C9H5N [P-1], +0.75% biaxial strain in the (001) plane
functional: HSE06+D3(BJ)
electron effective mass: 1.91 m_0

C12H24MnN6O2S4 [P21/c], 2 GPa
functional: r²SCAN+D3(BJ)
remark: without LO-TO splitting
highest-frequency Γ mode without LO–TO splitting: 3535 cm-1